DFT results

- Al3Ga2InSb6 (space group Cm, monoclinic): SevenNet-l3i5 (machine-learned potential) (remark: without LO-TO splitting) highest optical phonon frequency at Γ 273 cm⁻¹
- GdH3O3 (space group P6_3/m, hexagonal), -1% (0001) biaxial strain: GGA-PBE highest spin moment of any atom 6.792 μB, energy relative to the unstrained structure 0.854 meV atom⁻¹, mean in-plane normal stress in the tension-positive convention -1.040 GPa